Computed values

Crystal & System & Theory & Remark & Binding energy Eb of the fluorine 1s level with respect to the vacuum level of the surface without adsorbates (calibrated to one measured line) [eV] \\
\hline
bare alpha-Al2O3 (0001) & F atom (bonded to C; one of 7 alike) of intact adsorbed octafluorocyclobutane, surface concentration Γ = 0.73 nm⁻² & HSE06 ΔSCF on r²SCAN+rVV10 geometries & its lab check passed, but had no case like this; less sure, as electrons probably drifted into a level that the hole pulls down & 694.72 \\